Calculated properties

With rev-vdW-DF2, we obtain for Hhfac adsorbed on Ir(111) (Hhfac: hexafluoroacetylacetone (enol)) a nearest-neighbour O_ads–Ir_surf distance of 2.05 angstrom, a nearest-neighbour C_ads–Ir_surf distance of 2.13 angstrom, a longest O-C bond length in the adsorbate of 1.41 angstrom, a longest C-C bond length in the adsorbate of 1.53 angstrom and a longest C-F bond length in the adsorbate of 1.36 angstrom.